DFT results

Ba$_4$CaMg$_3$Ge$_4$ (Pm, No. 6) by r2SCAN → ΔH$_{mix}$ relative to BaCaGe (Pnma) and BaMgGe (Pnma) 7.204 meV atom⁻¹